Ta₂W₃Ru₄ intermetallic (P3̄m1, no. 164) was studied in HISS (remark: doubtful), where its density of states within about 0.2 eV of the Fermi level equals 0.585 states/eV per atom.
VTaCB (P6̄m2, no. 187) was studied in r2SCAN, where its density of states within about 0.2 eV of the Fermi level equals 0.320 states/eV per atom, its mean Fermi velocity equals 4.515 10⁵ m/s, its Drude plasma energy (mean over directions) equals 3.927 eV, its Drude plasma energy (in the basal plane) equals 3.113 eV, its Drude plasma energy (along c) equals 5.185 eV and its resistivity times mean free path, ρλ (mean over directions) equals 16.04 10⁻¹⁶ Ω m².
Within WC, magnesium gallium carbide (Mg₃GaC) (Pm3̄m, no. 221) is found to have a density of states within about 0.2 eV of the Fermi level of 0.341 states/eV per atom.
Cd₂LaZn₃ intermetallic (P6/mmm, no. 191) was studied in r²SCAN-L, where its density of states within about 0.2 eV of the Fermi level equals 0.418 states/eV per atom.
aluminum cobalt fluoride (AlCoF₆) (R3̄, no. 148) was studied in r2SCAN (remark: doubtful: the run may have ended in a false, metastable or unconverged electronic or spin state), where its density of states within about 0.2 eV of the Fermi level equals 0.649 states/eV per atom and its spin polarisation near the Fermi level equals -100 %.
Nb₅Pt intermetallic (Cmmm, no. 65) was studied in WC, where its density of states within about 0.2 eV of the Fermi level equals 0.790 states/eV per atom.
Within vdW-DF-cx+SOC, NbWS2Te2 (P3m1) is found to have a density of states within about 0.2 eV of the Fermi level of 0.613 states/eV per atom.
tungsten titanium carbide (WTi₄C₅) (I4/m, no. 87) was studied in MS-PBEl, where its density of states within about 0.2 eV of the Fermi level equals 0.264 states/eV per atom.
cesium europium sulfide (CsEuS₂) (P6₃/mmc, no. 194) was studied in PBEsol+SOC, where its density of states within about 0.2 eV of the Fermi level equals 1.040 states/eV per atom, its largest spin moment on one atom equals 6.160 μB and its largest orbital moment on one atom, in size equals 0.853 μB.
Zr2Ti3VO2 (Imm2) (-2.4% uniaxial strain along [010]) was studied in r²SCAN+D3(BJ)+SOC, where its density of states within about 0.2 eV of the Fermi level equals 0.572 states/eV per atom, its energy relative to the unstrained cell equals 6.607 meV/atom and its uniaxial stress, positive in tension equals -6.163 GPa.
Sn₂CGe (P6₃mc, no. 186) (-2.4% biaxial strain in the (10-10) plane) was studied in HSE06, where its density of states within about 0.2 eV of the Fermi level equals 0.097 states/eV per atom, its energy relative to the unstrained cell equals 13.02 meV/atom and its mean in-plane stress, positive in tension equals -4.176 GPa.
molybdenum arsenide (MoAs₂) (C2/m, no. 12) (+0.8% biaxial strain in the (001) plane) was studied in PBEsol, where its density of states within about 0.2 eV of the Fermi level equals 0.368 states/eV per atom, its energy relative to the unstrained cell equals 1.984 meV/atom and its mean in-plane stress, positive in tension equals 2.341 GPa.